Calculated properties

Formula, Symmetry, Case, Method, Theoretical E_gap [eV], experiment
CaBiO₂I (1 0 0), I4mm, t_film = 8.0 Å, HSE06, 3.1, -
Sc-Pt-Sn compound ScPtSn, P6̄2m, -, LDA (VWN), 0.0, -
strontium scandium copper telluride SrScCuTe₃, Cmcm, -, HSE06, 1.0, -
Ba2VO4, I4/mmm, "(001) surface, 13.3 Å film", vdW-DF-cx, 0.0, -
Mg-Y-Al compound MgYAl, P6̄2m, "(101̄0)-oriented surface, t_film = 19.0 Å", HSE06, 0.0, -
Hf-Ta-Ag compound Hf₅TaAg₂, P4̄m2, -, HSE06, 0.0, -
cadmium telluride (0 1 0), Pbca, t_film = 9.2 Å, r2SCAN, 2.1, "bulk CdTe (zincblende, F-43m): band gap 1.56 eV (300 K)"
Ta-Ni compound TaNi₅, C2/m, "(1 0 0)-oriented surface, t_film = 15.2 Å", HSE06, 0.0, -